First-principles data

Calculations on ordered Ca0.5Sr0.5TiO3 (Amm2, orthorhombic) ((001)-plane biaxial strain: -1%) with r2SCAN+D3(BJ)-ATM yield an electron band mass of 0.65 m₀. Calculations on ordered Si0.625Ge0.375 (P-43m, cubic) with DFT (LDA) (remark: without LO-TO splitting) yield a maximum zone-center phonon frequency (no LO-TO splitting) of 477 1/cm.